- the second transition state in the aqueous cleavage of the W-O bond of WO2(OH)-OWO2OH (a cluster model of WO3) by HF2⁻ with NH4⁺, 3 further explicit waters, etchant at 1 mol/L, its parts already together, a path on which the metal first binds the new group; at this point: W-F forms and H transfer: ωB97M-V/SMD//B3LYP-D4 Wiberg bond index of the forming W–F bond 0.15